Simulation summary

Q: What does r²SCAN molecular dynamics give for one impact of a neutral 25 eV Ar atom on fluorinated monoclinic HfO2(-111), with 18.3 F per nm², after adding 6.1 HF per nm² (incident along the normal, on a line that passes 1.12 Å from H 2.2 Å below the top and 0.58 Å from O 2.9 Å below the top, slab at 0 K, depths below the host's highest atom, negative above it) (remark: the total energy wasn't well conserved; one trajectory, not a mean)?
A: The ΔPE at 307.7 fs is 7.88 eV and the ΔPE at 348.2 fs is 7.98 eV.

Q: What does r²SCAN molecular dynamics give for one impact of a neutral 25 eV H atom on amorphous SiO2 (1.4 free OH nm⁻²) (incident along the normal, on a line that passes 0.34 Å from O 0.6 Å below the top and 1.46 Å from Si 1.2 Å below the top, slab at 0 K, depths below the host's highest atom, negative above it) (remark: one trajectory, not a mean; a learned potential made the glass)?
A: The ΔPE at 0.1 fs is -0.02 eV, the ΔPE at 1 fs is 0.04 eV, the ΔPE at 2 fs is 0.48 eV, the ΔPE at 2.9 fs is 1.70 eV, the ΔPE at 3.8 fs is 15.07 eV and the ΔPE at 4.1 fs is 10.38 eV.

Q: What does r²SCAN molecular dynamics give for the recoil ejection of GeCl from the surface of (100)-oriented Si0.5Ge0.5 (2×1 surface reconstruction, termination of 1 Cl/dimer atom) (kick along the outward normal to the group GeCl as a whole, which has 3 Ge-Si bonds to the surface and whose Ge lies 2.09 Å below the highest atom, 1.22 nm² cell at 0 K, one trajectory after a recoil of 7.903 eV)?
A: The ΔPE at 14.89 fs is 0.88 eV, the ΔPE at 30.23 fs is 2.46 eV, the ΔPE at 47.64 fs is 3.91 eV, the ΔPE at 72.06 fs is 4.68 eV, the ΔPE at 95.91 fs is 5.03 eV and the ΔPE at 127.71 fs is 5.52 eV.

Q: What does r²SCAN molecular dynamics give for the recoil ejection of AlH from the surface of initially clean Al(111) surface with H at a coverage of 1.2 × 10¹⁴ cm⁻² (kick along the outward normal to the group AlH as a whole, which has 9 Al-Al and 2 H-Al bonds to the surface and whose Al lies 0.86 Å below the highest atom, 0.83 nm² cell at 0 K, one trajectory after a recoil of 4.734 eV)?
A: The ΔPE at 80.79 fs is 3.47 eV, the ΔPE at 99.16 fs is 3.83 eV and the ΔPE at 122.45 fs is 3.73 eV.

Task: estimate the r²SCAN molecular dynamics result for one impact of a neutral 25 eV H atom on clean Si(100)-p(2×2) asymmetric-dimer surface after addition of 13.5 F/nm² (incident along the normal, aimed at a point 0.1 Å from the highest Si atom, on a line that passes 1.30 Å from F 0.8 Å above the top and 1.50 Å from F 0.6 Å above the top, slab at 0 K, depths below the host's highest atom, negative above it) (remark: the pseudopotentials make the closest collision's repulsion too low; one trajectory, not a mean).
Answer: ΔPE at 5.7 fs 2.97 eV, ΔPE at 6.7 fs 0.53 eV, ΔPE at 7.7 fs 0.35 eV, ΔPE at 8.6 fs 0.51 eV and ΔPE at 51.3 fs 2.22 eV

Task: estimate the r²SCAN molecular dynamics result for one impact of a neutral 25 eV Ar atom on β-Si3N4(0001) covered with NH2 (6.0 nm⁻²) and NH (6.0 nm⁻²) (incident along the normal, on a line that passes 1.55 Å from H 0.1 Å above the top and 0.40 Å from H 0.8 Å below the top, slab at 0 K, depths below the host's highest atom, negative above it) (remark: one trajectory, not a mean).
Answer: ΔPE at 1.2 fs -0.03 eV, ΔPE at 7.1 fs 0.08 eV, ΔPE at 13 fs 0.71 eV, ΔPE at 19 fs 2.99 eV, ΔPE at 26 fs 8.80 eV and ΔPE at 28.7 fs 10.68 eV

Q: What does r²SCAN molecular dynamics give for one impact of a neutral 35 eV Ar atom on clean W(110) surface (incident along the normal, aimed at a point 0.1 Å from the middle of the widest gap between the top atoms, on a line that passes 1.57 Å from W at the top and 1.73 Å from W at the top, slab at 0 K, depths below the host's highest atom, negative above it) (remark: one trajectory, not a mean)?
A: The ΔPE at 1 fs is -0.02 eV, the ΔPE at 6 fs is 0.05 eV, the ΔPE at 11 fs is 0.49 eV, the ΔPE at 16.1 fs is 1.89 eV, the ΔPE at 21.3 fs is 5.66 eV and the ΔPE at 27.2 fs is 16.16 eV.

Task: estimate the r²SCAN molecular dynamics result for one impact of a neutral 50 eV Ar atom on (2×1)-O phase on Mo(110), with half a monolayer of O in threefold hollow sites (incident at 75° from the normal, on a line that passes 1.74 Å from O 1.1 Å above the top and 1.92 Å from O 1.1 Å above the top, slab at 0 K, depths below the host's highest atom, negative above it) (remark: one trajectory, not a mean).
Answer: ΔPE at 165.8 fs 5.79 eV and ΔPE at 207.7 fs 4.60 eV

Task: estimate the r²SCAN molecular dynamics result for the recoil ejection of N from the surface of initially clean Cu(110) surface with N at a coverage of 16.7 × 10¹⁴ cm⁻² (kick along the outward normal to the N atom, which has 4 N-Cu bonds to the surface and lies 0.05 Å below the highest atom, 0.72 nm² cell at 0 K, one trajectory after a recoil of 6.146 eV).
Answer: ΔPE at 6.02 fs 0.98 eV, ΔPE at 12.94 fs 2.62 eV, ΔPE at 20.2 fs 3.88 eV, ΔPE at 32.44 fs 4.71 eV, ΔPE at 48.85 fs 5.21 eV and ΔPE at 71.31 fs 5.73 eV